According to DFT (r2SCAN), a Zn atom (bonded to 4 O; 2.56 Å from the defect) at interstitial H (charge +1; as a hydroxyl; nearest metals Ga at 2.5 Å, Zn at 2.6 Å, Zn at 2.6 Å, Zn at 2.7 Å and Zn at 2.7 Å) in amorphous InGaZnO_x (In/Ga/Zn molar ratio 1/3/2) (remark: such values missed their lab check; a learned potential made the glass; the sign means little, as η is near 1) has a quadrupole coupling C_Q of ⁶⁷Zn of 24.8 MHz and a field-gradient asymmetry η of 0.94.